{"formula": "Co2Si", "sg": "Pnma, orthorhombic", "xc": "PBEsol", "enthalpy of formation [eV per atom]": -0.54, "experiment": "formation enthalpy = -115 kJ/mol (298 K)"}
{"formula": "Pd2TeCl2", "sg": "Imm2, orthorhombic", "xc": "optB86b-vdW", "enthalpy of formation [eV per atom]": -0.42}
{"formula": "ZnNi7Mo2", "sg": "C2/m, monoclinic", "xc": "PBE", "enthalpy of formation [eV per atom]": -0.07}
{"formula": "ReTiP", "sg": "Pnma, orthorhombic", "case": "nonmagnetic calculation", "xc": "r2SCAN", "enthalpy of formation [eV per atom]": -0.82}
{"formula": "Fe(OH)2Cl·H2O", "sg": "P1, triclinic", "xc": "r²SCAN+rVV10", "enthalpy of formation [eV per atom]": -1.17}
{"formula": "FeBiLaKO6", "sg": "P21, monoclinic", "xc": "r²SCAN+U", "enthalpy of formation [eV per atom]": -2.09}
{"formula": "K2SbAs3Te2", "sg": "P-1, triclinic", "xc": "r²SCAN+rVV10", "enthalpy of formation [eV per atom]": -0.52}
{"formula": "příbramite (CuSbSe2)", "sg": "Pnma", "xc": "r²SCAN+D4", "enthalpy of formation [eV per atom]": -0.24, "experiment": "formation enthalpy = -98.5 kJ/mol (298 K, EMF)"}
{"formula": "MnLi2Cl4", "sg": "Fd-3m, cubic", "xc": "r²SCAN+U+rVV10", "enthalpy of formation [eV per atom]": -1.85}
{"formula": "LiTl2WCl6", "sg": "Fm-3m", "xc": "r²SCAN+rVV10", "enthalpy of formation [eV per atom]": -1.31}
{"formula": "TaSiB", "sg": "Cmcm, orthorhombic", "xc": "r2SCAN", "enthalpy of formation [eV per atom]": -0.55}
{"formula": "K2Sr(OH)2Se·6H2O", "sg": "P4mm, tetragonal", "xc": "r²SCAN+rVV10", "enthalpy of formation [eV per atom]": -1.29}